Simulation summary

| crystal | space group | system | functional | remark | net spin on the atom (in its Voronoi cell) [electrons] |
|---|---|---|---|---|---|
| o-HfO2 | Pca2_1 | defect pair of Ta incorporated on the Hf sublattice and Zr incorporated on the Hf sublattice (Ta_Hf–Zr_Hf), charge 0, spin 1/2, about C1 symmetry, nucleus: Hf with 7 O at 2.04 to 2.26 Å, 3.38 Å from the atom with the most spin | DD-PBE0 on HSE06 geometries | the electron may be partly the host's own | 0.007 |
| 4H-SiC | - | defect pair of Be incorporated on the Si sublattice and Ti incorporated on the Si sublattice (Be_Si–Ti_Si), 4H polytype, charge -1, spin 1/2, on the hexagonal site of Si and the quasi-cubic site of Si, about C1 symmetry, nucleus: Si with 4 C at 1.86 to 1.90 Å, 1.86 Å from the atom with the most spin, the highest in isotropic coupling's size of 3 such | r2SCAN on HSE06 geometries | - | 0.003 |